Calculated properties

C4Cr3Mo2Nb2V [I4mm, No. 107] by DFT (r2SCAN) → mass per unit volume 7.710 g cm⁻³, mean nearest-neighbor separation 2.016 Å, unit-cell edge length a 4.376 Å, c-axis length 14.23 Å, nearest-neighbor distance averaged over Cr atoms 1.930 Å, nearest-neighbor distance averaged over V atoms 1.964 Å
RbMgH2F [P4/mmm], +2.25% uniaxial strain along [110] by DFT (r2SCAN) → calculated minimum vertical band gap 4.334 eV
AgBiOTe [P4/nmm] by MS-B86bl → V/N 21.1 Å³ per atom
CuHf2Ir [Fm-3m, No. 225] by DFT (r2SCAN) (remark: doubtful) → average electron speed at the Fermi level 4.121 10⁵ m/s